DFT results

- H2O2 adsorbed on bare θ-TaN(0001), ending in Ta, coverage 1.12 per nm², reacted: split into 2 × OH (on Ta), 1 O-O bond opened: r²SCAN+rVV10 (remark: the surface is metastable, as it has a lower form) length of the shortest adsorbate-to-surface O-Ta bond 2.17 Å